Calculated properties

DFT-r2SCAN gives orthorhombic Zr₂NbVC₂N₂ (#25) (1/1 SL) an E_f of -1.10 eV/atom.
DFT-r2SCAN predicts that tetragonal Hf₄ZnSn (#123) (1/1 SL) has an E_f of -0.20 eV/atom.
r2SCAN+D4 predicts that an ultrathin sheet of GaSe has an E_f of -0.63 eV/atom.
DFT-PBEsol gives monoclinic SnPbSb₂O₄ICl (#8) (2/2 SL) an E_f of -1.24 eV/atom.
MACE-MPA-0 (machine-learned potential) gives trigonal Ca₆Sn₂O (#164) an E_f of -1.10 eV/atom.
DFT-r2SCAN predicts that tetragonal Hf₂Cu₃ (#129) (remark: doubtful: it includes the strain energy of another functional's geometry) has an E_f of -0.14 eV/atom.
DFT-HSE06 predicts that Ba2MgCu3Sb4 (P-4m2) (remark: doubtful: it includes the strain energy of another functional's geometry) has an E_f of -0.67 eV/atom.
DFT-r2SCAN gives orthorhombic HfVNi₂Ge₂ (#25) (1/1 SL) an E_f of -0.44 eV/atom.
BEEF-vdW gives tetragonal RhCu₄ (#87) an E_f of 0.02 eV/atom.
SG4 gives tetragonal Pd₂AgGa (#123) (remark: doubtful: it includes the strain energy of another functional's geometry) an E_f of -0.46 eV/atom.
vdW-DF3-opt1 predicts that monoclinic TaNbGaC (#6) (1/1 SL) (remark: doubtful: it includes the strain energy of another functional's geometry) has an E_f of -0.59 eV/atom.
DFT-r2SCAN predicts that monoclinic Ti₂HfTaC₂N₂ (#12) (2/2 SL) has an E_f of -1.39 eV/atom.
DFT-PBEsol gives orthorhombic YLuGe₂ (#57) (2/2 SL) an E_f of -0.92 eV/atom.
DFT-r2SCAN predicts that trigonal PdPt₂NiGe₂ (#156) has an E_f of -0.37 eV/atom.
DFT (LDA) gives monoclinic MnAlB (#12) (remark: doubtful: it includes the strain energy of another functional's geometry) an E_f of -0.35 eV/atom.
DFT-r2SCAN gives orthorhombic Y₂SnGe (#38) (3/3 SL) an E_f of -0.91 eV/atom.
DFT-r2SCAN predicts that hexagonal K₂ScInO₄ (#187) (2/2 SL) has an E_f of -2.45 eV/atom.
DFT-HSE06 predicts that rhombohedral GaAlO₃ (#161) has an E_f of -2.57 eV/atom.
MS2 predicts that rhombohedral Cu₂ScAlO₄ (#166) (1/1 SL) has an E_f of -2.27 eV/atom.
MACE-MPA-0+D3(BJ) (machine-learned potential) gives monoclinic Cs₂CeI₅Br (#8) an E_f of -1.76 eV/atom.
DFT-HSE06 gives orthorhombic BaSrCuO₃ (#47) (1/1 SL) an E_f of -1.98 eV/atom.
DFT-PBEsol predicts that cubic Ca₃MgN (#221) has an E_f of -0.48 eV/atom.
DFT-r2SCAN predicts that tetragonal BaCa₂Mg (#99) has an E_f of -0.02 eV/atom.
TPSS predicts that orthorhombic CsLaCdS₃ (#63) (remark: doubtful: it includes the strain energy of another functional's geometry) has an E_f of -1.51 eV/atom.
DFT-HSE06 predicts that trigonal VMo₂Si₃C₆ (#156) (remark: doubtful: it includes the strain energy of another functional's geometry) has an E_f of 0.19 eV/atom.
AM05 predicts that V2Pd (P4/nmm) (remark: doubtful: it includes the strain energy of another functional's geometry) has an E_f of -0.19 eV/atom.
DFT-HSE06 gives orthorhombic Hf₂Zr₂FeCoNi₂ (#38) (2/2 SL) (remark: doubtful: it includes the strain energy of another functional's geometry) an E_f of -0.12 eV/atom.
DFT-r2SCAN gives Pt2AuZn (P4/mmm) an E_f of -0.28 eV/atom.
DFT-r2SCAN gives tetragonal NbAl (#141) an E_f of -0.28 eV/atom.
DFT-r2SCAN gives orthorhombic Ag₂CuNi (#65) (1/1 SL) (remark: doubtful: it includes the strain energy of another functional's geometry) an E_f of 0.16 eV/atom.
DFT (LDA) predicts that orthorhombic YZrCoNiAl (#25) (1/1 SL) (remark: doubtful: it includes the strain energy of another functional's geometry) has an E_f of -0.47 eV/atom.
DFT-PBEsol predicts that rhombohedral BaSrPb₂Br₂ (#160) (1/1 SL) has an E_f of -1.34 eV/atom.